First-principles data

With GGA-PBEsol, we obtain for P on the O site (site 1 of 3) in monoclinic YIrO₅ (C2/c, #15) (site fraction 1/20) an average bond length at the dopant site (2 nearest neighbors) of 1.612 angstrom and a ΔV/V (per-atom volumes) of -0.001 %.

Calculations on Ga on the Hg site (site 1 of 3) in wattersite (CrHg₅O₆) (site fraction 1/10) with r²SCAN yield an average bond length at the dopant site (2 nearest neighbors) of 1.937 angstrom and a ΔV/V (per-atom volumes) of -2.222 %.

Calculations on F on the O site (site 7 of 8) in triclinic silicon dioxide (P1, #1) (site fraction 1/16) with GGA-PBEsol (remark: doubtful) yield an average bond length at the dopant site (2 nearest neighbors) of 2.095 angstrom and a ΔV/V (per-atom volumes) of -0.104 %.

With r²SCAN+rVV10, we obtain for Ta on the Hg site in cinnabar-type mercury oxide (Ta doping level: 16.7%) an average bond length at the dopant site (2 nearest neighbors) of 2.061 angstrom and a ΔV/V (per-atom volumes) of -4.965 %.

With r²SCAN, we obtain for Cl substituting for F in KCuF3 (Pm-3m) (8.33% Cl) an average bond length at the dopant site (2 nearest neighbors) of 2.219 angstrom and a ΔV/V (per-atom volumes) of 5.944 %.

With HSE, we obtain for O on the F site (site 2 of 6) in a sheet of ZnBi₂F₁₂ (O doping level: 8.33%) an average bond length at the dopant site (2 nearest neighbors) of 2.104 angstrom.

With r²SCAN, we obtain for Ga on the B site in cubic LiCa₄B₃N₆ (Im-3m, #229) (site fraction 1/6) an average bond length at the dopant site (2 nearest neighbors) of 1.697 angstrom and a ΔV/V (per-atom volumes) of 4.375 %.

Calculations on Cl on the P site in orthorhombic SrGaP (Pnma, #62) (site fraction 1/8) with r²SCAN (remark: doubtful: the result may have an error that comes from the set-up or the analysis) yield an average bond length at the dopant site (2 nearest neighbors) of 2.784 angstrom.

Calculations on As on the O site (site 2 of 4) in titania(B) (C2/m, #12) (site fraction 1/24) with HSE (remark: doubtful: a label or description may not fit the structure that was computed) yield an average bond length at the dopant site (2 nearest neighbors) of 2.291 angstrom.

Calculations on P on the O site (4-fold site) in tetragonal Sr₃Sc₂O₅Te (P4/mmm, #123) (P doping level: 20%) with r²SCAN yield an average bond length at the dopant site (2 nearest neighbors) of 2.642 angstrom and a ΔV/V (per-atom volumes) of 25.54 %.

Calculations on Hg on the Ag site (site 2 of 2) in monoclinic Sc₃PdAg₃O₈ (C2/m, #12) (site fraction 1/6) with r²SCAN (remark: doubtful) yield an average bond length at the dopant site (2 nearest neighbors) of 2.004 angstrom.

Calculations on Bi on the S site (site 3 of 4) in monoclinic RbNbS₃ (Cm, #8) (site fraction 1/18) with GGA-PBEsol (remark: doubtful: the result may have an error that comes from the set-up or the analysis) yield an average bond length at the dopant site (2 nearest neighbors) of 2.822 angstrom.

Calculations on Br on the O site (6-fold site) in orthorhombic Ca₂Ga₂O₅ (Ima2, #46) (site fraction 1/20) with r²SCAN (remark: doubtful: a label or description may not fit the structure that was computed) yield an average bond length at the dopant site (2 nearest neighbors) of 2.637 angstrom.

Calculations on Re on the Sn site in tetragonal Sn₆SiO₈ (I-4m2, #119) (site fraction 1/12) with r²SCAN (remark: doubtful: two programs disagree under PBEsol) yield an average bond length at the dopant site (2 nearest neighbors) of 1.913 angstrom.

With r²SCAN, we obtain for F on the O site (3-fold site) in rhombohedral Na₂MnTeO₆ (R3, #146) (site fraction 1/24) (remark: doubtful: the result may have an error that comes from the set-up or the analysis) an average bond length at the dopant site (2 nearest neighbors) of 2.150 angstrom.

Calculations on Zr on the Ti site in cubic Ti₃InN (Pm-3m, #221) (Zr doping level: 16.7%) with r²SCAN (remark: doubtful: the cells may differ in a second way, such as a distortion that only some of them made, so their differences needn't come from the stated change) yield an average bond length at the dopant site (2 nearest neighbors) of 2.313 angstrom.

With HSE, we obtain for S on the O site (site 3 of 4) in monoclinic MgSnGe₂O₇ (C2, #5) (S doping level: 4.76%) an average bond length at the dopant site (2 nearest neighbors) of 2.149 angstrom and a ΔV/V (per-atom volumes) of 2.074 %.

Calculations on Te on the I site (site 1 of 2) in orthorhombic H₂I₃ (Fdd2, #43) (site fraction 1/18) with rVV10 yield an average bond length at the dopant site (2 nearest neighbors) of 2.952 angstrom and a ΔV/V (per-atom volumes) of -1.788 %.

With r²SCAN+D3(BJ), we obtain for a Cd substitutional (site 1 of 2) in trigonal sulphur (P3₂21, #154) (Cd doping level: 11.1%) an average bond length at the dopant site (2 nearest neighbors) of 2.466 angstrom.

With GGA-PBEsol, we obtain for Cl on the O site in double perovskite barium dysprosium niobate (Cl doping level: 16.7%) an average bond length at the dopant site (2 nearest neighbors) of 2.743 angstrom and a ΔV/V (per-atom volumes) of 16.28 %.

Calculations on Al on the C site (site 1 of 2) in monoclinic Y₂C₃N₆ (C2/m, #12) (site fraction 1/9) with HSE (remark: doubtful: the cells may differ in a second way, such as a distortion that only some of them made, so their differences needn't come from the stated change) yield an average bond length at the dopant site (2 nearest neighbors) of 1.802 angstrom.

With GGA-PBEsol, we obtain for Cl on the F site (site 1 of 3) in monoclinic SnF₃ (C2/c, #15) (site fraction 1/36) an average bond length at the dopant site (2 nearest neighbors) of 2.699 angstrom and a ΔV/V (per-atom volumes) of 12.18 %.

Calculations on Cd on the Co site (14-fold site) in antiperovskite tetracobalt nitride (Cd doping level: 3.12%) with GGA-PBEsol yield an average bond length at the dopant site (2 nearest neighbors) of 2.113 angstrom and a ΔV/V (per-atom volumes) of 2.236 %.

With r²SCAN, we obtain for Nb substituting for Cu in delafossite YCuO2 (R-3m) (14.3% Nb) (remark: doubtful: the cells may differ in a second way, such as a distortion that only some of them made, so their differences needn't come from the stated change) an average bond length at the dopant site (2 nearest neighbors) of 1.936 angstrom and a ΔV/V (per-atom volumes) of -0.385 %.

Calculations on Cl on the O site in cubic Ba₂HfFeO₆ (Fm-3m, #225) (site fraction 1/18) with GGA-PBEsol yield an average bond length at the dopant site (2 nearest neighbors) of 2.455 angstrom and a ΔV/V (per-atom volumes) of 9.074 %.